r2SCAN run on Os₂ReNb (space group Cmcm) finished: computed band-gap energy = 0.00 eV
HSE06 run on Cr₂KF₆ (space group Cm) finished: Eg^HSE06 = 1.54 eV
PBEsol, at 300 K with vibrations run on W₄K₃O₁₂ (space group P4/mmm) finished: mean atomic volume at T = 300 K from the PBEsol functional with lattice vibrations = 12.47 Å³ per atom
PBE run on β-mercury sulfide finished: ρ = 7.19 g/cm³, formation energy with respect to competing phases = 6 meV per atom, atomisation energy per atom = 1.77 eV per atom, electronic DOS g(EF) = 0.01 per eV per atom; vs observed: density 7730 kg/m³ (β, 298 K), cohesive energy 95 kcal/mol, or 2.06 eV per atom (four-coordinate structure)
r2SCAN run on RaMg2FeH8 (space group P-3m1) finished: E_form = -0.41 eV per atom
PBE run on Hf3Ga2 (space group P4/mbm) finished: B0 = 121 GPa
r2SCAN+D4 run on germanium arsenide (space group P4̄) finished: ρ = 5.31 g/cm³, formation energy with respect to competing phases = 87 meV per atom, electronic DOS g(EF) = 0.27 per eV per atom; vs observed: GeAs (tetragonal high-pressure phase (distorted NaCl), quenched, I4mm): density 6.1 g/cm³ (X-ray density)
r2SCAN+U+rVV10 run on cesium sodium iron chloride (space group R3m) finished: net spin moment = 0.00 μB/atom
HSE06 run on MoFe₃Li₄O₈ (space group R3m) finished: largest atom-resolved magnetic moment = 3.86 μB, net magnetization = 0.96 T, magnetic energy difference ΔE = E_other − EFM (lowest-energy other order) = 4 meV per magnetic atom
r2SCAN run on LiAuGeO4 (space group C2/c) finished: mean atomic volume = 12.2 Å³ per atom
vdW-DF-cx run on Ta₂Se (space group P4/nmm) finished: E_form = -0.47 eV per atom
HSE06 run on stannite Cu2CdGeSe4 (space group I-42m) finished: computed band-gap energy = 0.88 eV; vs observed: band gap 1.29 eV (stannite, 300 K, indirect)
PBE run on Ti₂LiS₄ (space group Fd3̄m) finished: largest atom-resolved magnetic moment = 0.26 μB, net magnetization = 0.06 T, absolute DOS spin polarization at EF = 38 %, magnetic energy difference ΔE = E_other − EFM (lowest-energy other order) = 3 meV per magnetic atom
r2SCAN run on NiBa₂Ge₃ (space group P6/mmm) finished: B0 = 54 GPa
HSE06 run on IrTe₂Cl (space group P2₁/m) finished: computed band-gap energy = 0.94 eV
r2SCAN run on HgBaO₂ (space group P6̄m2) finished: E_form = -1.75 eV per atom